Simulation summary

Within TASK, H_i in the interfacial region of SiO2 on Si(001) (interface 1, 7.1 Å deep in Si, 2 bonded Si neighbours when charged +1, 1 when charged -1) (remark: one site in one model; a metastable level in HSE06; its depth differs with its charge; the same calculation in HSE06 missed its lab check) is found to have a (0/-1) charge transition level above the Si VBM of 0.60 eV.